Computed values

Compound; System; Theory; Remark; Ar net atomic charge (Bader partitioning) [e]; Approximate partial volume of Ar [Å³]; Change in supercell magnetic moment upon Ar insertion [μB]; Maximum atomic displacement in the host (occurring for Si) [Å]
additional Ar atom in a-Ti35Si22N43; in one cell, at the most stable site, with nearby atoms Ti 2.62, N 2.65, Si 2.72, N 2.75, N 2.77, Ti 2.99, Ti 3.00, N 3.01, Ti 3.10, Ti 3.26 Å away; r2SCAN meta-GGA; "a most stable site has a host atom moved to another place, and a lower one may have been missed; a learned potential made the glass"; -0.09; 13.5; -2.04; 2.26